{"formula": "alpha-Ti", "sg": "P63/mmc, No. 194", "case": "substitutional palladium dopant", "xc": "RPBE", "remark": "the same calculation in PBEsol missed its lab check", "relaxation volume ΔV_rel [Å³]": -3.7, "strain derivative of the formation energy under tensile biaxial strain in the (001) plane [meV/%]": 35, "strain coefficient of the formation energy for uniaxial stress along [100], tension positive [meV/%]": 11}
{"formula": "gas-phase reaction CH3CH2SH + SiF(OSiH3)3 → HF + Si(OSiH3)3(SCH2CH3)", "case": "second reactant: a molecular model of a fluoride; surface modeled: silica", "xc": "ωB97X-D3(BJ)", "entropy of activation at 298 K and 1 bar (singlet pathway, from separated reactants) [J/(mol K)]": -209.8, "zero-point energy correction to the activation enthalpy from separated reactants (singlet pathway) [kJ mol⁻¹]": 1.2}
{"formula": "Ir (single atom) / free-standing pristine hexagonal SiO2 bilayer", "xc": "r2SCAN+rVV10", "remark": "not checked against measurements; the top is a crossing of two electronic states; a trap on the path costs more to leave; assumes that the spin changes freely", "Eb for penetration through the sheet, from the landing site [eV]": 0.44}
{"formula": "Ru(0001)/a-TiO/Ru(0001) sandwich with a roughly 7 Å melt-quenched TiO layer between hcp Ru electrodes", "case": "mean of 3 small samples, listed from the bottom up, close-packed rows parallel", "xc": "r2SCAN + Landauer transport", "remark": "this method missed its lab check on sharp joins of pure metals; a learned potential made the glass", "Sharvin-corrected specific resistance [fΩ m²]": 9.74}
{"formula": "A-type La2O3", "case": "carbon substitutional on oxygen, most stable configuration of each charge state", "xc": "DFT (r2SCAN)", "remark": "the supercell may bias an open shell's anisotropy; not checked against measurements", "minimum eigenvalue of the elastic dipole tensor P(q = -1), electron chemical potential at the VBM (positive for a defect that expands the host) [eV]": 5.8, "elastic dipole P_mid (intermediate eigenvalue, positive for outward expansion of the crystal), charge -1, EF = VBM [eV]": 7.1, "highest elastic dipole principal value for the defect with charge -1, Fermi level at the top of the valence band (expansion positive) [eV]": 7.1}
{"formula": "SiC", "sg": "F-43m", "case": "Hf on Si's site at the coherent twin boundary on (111), a rotation twin, charge 0", "xc": "HSE06 on r2SCAN geometries", "remark": "not checked against measurements", "ΔE_seg (site adjacent to the fault plane, nearest position, negative = segregation favored) [eV]": 0.014, "ΔE_seg (most favorable site near the fault, negative = segregation favored) [eV]": -0.195}
{"formula": "periclase (MgO)", "case": "aluminum substitutional on magnesium, at the chemical-potential limit giving the lowest formation energy, Δμ(Al) = 0 eV, Δμ(Mg) = -0.34 eV (elemental references)", "xc": "r2SCAN with HSE06 band edges", "remark": "not checked against measurements", "defect formation energy at the valence band maximum (q = +1) [eV]": -4.04, "ΔHf (EF = E_VBM + Eg/2) [eV]": -0.77}
{"formula": "the reaction Al(CH3CH(CH2)CH3)3F* → Al(CH3CH(CH2)CH3)3* + F* on Al-terminated Al3Ti(110)", "xc": "harmonic transition-state theory on r2SCAN+rVV10//rev-vdW-DF2", "remark": "the same calculation in rev-vdW-DF2 missed its lab check on barriers; only an estimate, as no saddle converged", "log10 of the rate constant of the forward reaction in s⁻¹ at 200 °C": 3.6, "log10 of the rate constant of the forward reaction in s⁻¹ at 300 °C": 5.3, "log10 of the rate constant of the forward reaction in s⁻¹ at 400 °C": 6.5, "log10 of the reverse rate constant in s⁻¹ at 300 °C, per site at unit coverages": 10.5}
{"formula": "chlorine–cesium neutral-atom pair in isolation", "case": "best candidate found for the electronic ground state", "xc": "scalar-relativistic r2SCAN", "HOMO energy at 1.2 Å [eV]": -2.57, "HOMO energy at 1.3 Å [eV]": -2.23, "HOMO energy at 1.4 Å [eV]": -2.66, "HOMO energy at 1.5 Å [eV]": -2.61, "HOMO energy at 1.6 Å [eV]": -2.53, "HOMO energy at 1.8 Å [eV]": -2.99}
{"formula": "RuAl(110) slab, initially bare, with Cl surface coverage of 4.0 atoms per square nanometre", "case": "reaction 1/2 Cl2(g) → Cl(surface), surface area of 1.00 nm² per cell", "xc": "rev-vdW-DF2//r2SCAN+rVV10", "remark": "r2SCAN+rVV10 missed its lab check; r2SCAN+rVV10's magnetism here may be an artefact", "average ΔE of reaction over the coverage range from zero to the present coverage [eV]": -2.27, "coverage-averaged reaction energy, 1.0 nm⁻² → this coverage [eV]": -2.27}
{"formula": "amorphous In-Zn mixed oxide with a molar In-to-Zn ratio of 5:1", "case": "In atom (bonded to 5 O and 1 H; to 5 O without the defect; 1.92 Å from the defect) at interstitial H (charge -1; as H on metal; nearest metals In at 1.9 Å, In at 1.9 Å, In at 2.1 Å, In at 3.0 Å and In at 3.2 Å)", "xc": "HSE06 on r2SCAN geometries", "remark": "such values missed their lab check, which had only other elements; a learned potential made the glass; usually not the lowest form at this charge", "¹¹⁵In NMR quadrupolar coupling parameter C_Q [MHz]": -109}
{"formula": "wurtzite GaN", "sg": "P63mc", "case": "Si on N's site, charge 0, spin 1/2, about C1 symmetry, nucleus: Ga with 4 N at 1.93 to 1.95 Å, 4.99 Å from the atom with the most spin", "xc": "r2SCAN on HSE06 geometries", "remark": "the isotropic part lacks core polarization; in a test radical the isotropic part was over 25% off the all-electron value", "isotropic hyperfine parameter a(⁶⁹Ga) [MHz]": 24.9, "Ga-69 dipolar hyperfine constant A_dip (A∥ = A_iso + 2A_dip) [MHz]": 3.76}
{"formula": "surface reaction COOH_ads → CO2_ads + H_ads on single-crystal Mo(321)", "xc": "rev-vdW-DF2", "remark": "this method missed its lab check", "forward barrier Ea,fwd, referenced to the adsorbed reactant [eV]": 0.57}
{"formula": "free-standing monolayer h-BN with a four-atom hole (one N and its three neighbours)", "case": "in a periodic sheet of 68 atoms", "xc": "r2SCAN+rVV10", "vacuum-referenced HOMO energy [eV]": -5.93, "E_LUMO vs. vacuum [eV]": -3.62}
{"formula": "wurtzite-type AlN with calcium substituted on 8.33% and silicon on 8.33% of the cation sites", "case": "(0001) film, εxx = εyy = +1%, single SQS cell (Al40Ca4Si4N48), lowest unconstrained switching pathway found, 48 f.u. switched", "xc": "HSE06 on r2SCAN+rVV10 geometries", "calculated bandgap energy (at the transition state) [eV]": 4.12}
{"formula": "CH3O adlayer on the Si-terminated ZrSi2(021) surface (c < a < b)", "case": "in-plane cell area 0.92 nm²", "xc": "rev-vdW-DF2", "remark": "the surface itself rearranges; at best metastable in rev-vdW-DF2; may be far too high, as forms that rebuild the surface were set aside", "work function for an areal density of 12.0 adsorbates per nm² [eV]": 2.47, "average Bader charge per adsorbate at a coverage of 12.0 nm⁻² [e]": -0.83, "work function for an areal density of 13.1 adsorbates per nm² [eV]": 2.13, "average Bader charge per adsorbate at a coverage of 13.1 nm⁻² [e]": -0.83}
{"formula": "the gas-phase ligand exchange HfF4 + Al(CH3)2Cl → HfClF3 + Al(CH3)2F", "xc": "PBE0-D3(BJ)//ωB97X-D3(BJ)", "remark": "not checked against measurements", "enthalpy change from reactants to products at 298 K [kJ mol⁻¹]": 0.0}
{"formula": "diamond cubic Si", "sg": "Fd-3m", "case": "Y on Si's site, in its lowest form at each charge", "xc": "DFT (r2SCAN)", "(0/1-) defect level above the top of the valence band [eV]": 0.34, "pressure derivative of the (0/-1) level position above the valence-band maximum [meV/GPa]": -13, "d[EC − ε(0/-1)]/dP [meV/GPa]": -5}
{"formula": "amorphous multicomponent oxide with In, Ga and Zn cations in a mole ratio of 2:2:1", "case": "O atom (bonded to 2 Ga and 1 Zn at 1.82 to 1.94 Å), pristine, quenched model 7", "xc": "DFT (r2SCAN)", "remark": "such values missed their lab check; a learned potential made the glass; the sign means little, as η is near 1", "electric quadrupole coupling constant C_Q of the O-17 nucleus [MHz]": 3.80, "EFG tensor asymmetry": 0.96}
{"formula": "(221) twin boundary of NiSi in its MnP-type structure", "xc": "DFT (r2SCAN)", "remark": "not checked against measurements; a lower structure may exist", "W_sep referenced to bulk-cut surfaces after relaxation [J m⁻²]": 2.74}
{"formula": "hexagonal Ti5Si3", "sg": "P63/mcm, No. 193", "case": "silicon interstitial", "xc": "DFT (r2SCAN)", "remark": "this method missed its lab check on diffusion in compounds; uses lower magnetic states in which it wasn't relaxed", "activation energy for migration along [001] [eV]": 2.52, "Q∥c (formation plus migration), stoichiometric crystal at 300 °C [eV]": 4.13}
{"formula": "a-InGaZnO4", "case": "O atom (bonded to 1 In, 1 Ga and 2 Zn; to 1 Ga and 3 Zn without the defect; 2.18 Å from the defect) at an O vacancy (charge +2; the missing O was bonded to 2 In, 1 Ga and 1 Zn; nearest metals In at 2.3 Å, In at 2.3 Å, Zn at 2.5 Å, Ga at 2.9 Å and Ga at 3.2 Å)", "xc": "LAK on r2SCAN geometries", "remark": "such values missed their lab check; a learned potential made the glass", "electric quadrupole coupling constant C_Q of the O-17 nucleus [MHz]": 2.47}
{"formula": "amorphous SiO2 with 4.1 OH per nm²", "case": "reaction Ru(tmm)(CO)3 → Ru(tmm)(CO)2* + CO (Ru(tmm)(CO)3 = tricarbonyl(trimethylenemethane)ruthenium) at a full inhibitor layer of butyltrihydroxysilane (bound by Si(nBu)(OH)3 + H* → SiC4H11O2* + H2O; 2.8 per nm²), 1.45 nm² cell", "xc": "HSE06-D3(BJ)//r2SCAN+rVV10", "remark": "not checked against measurements; from a constrained structure, not a true saddle; one patch of a glass that a learned potential made; the slab has a lower form", "ΔETS (vs. separated reactants) [eV]": 2.78, "reaction barrier from the adsorbed state [eV]": 3.45, "TS energy on the inhibited surface relative to that on the uninhibited surface, each at its best site [eV]": 1.83}
{"formula": "model of the native oxide film on cobalt, wurtzite CoO(0001) with bridging OH at a surface density of 5.7 nm⁻²", "case": "reaction Ru(dmbd)(CO)3 → Ru(dmbd)(CO)2* + CO (Ru(dmbd)(CO)3 = tricarbonyl(2,3-dimethylbutadiene)ruthenium), A = 1.40 nm² per cell", "xc": "r2SCAN+rVV10", "Bader atomic charge of the O atom taking part in the reaction, at the transition state [e]": -1.22, "Bader atomic charge of the Ru atom taking part in the reaction, at the transition state [e]": 0.88, "Bader atomic charge of the C atom taking part in the reaction, at the transition state [e]": 0.83}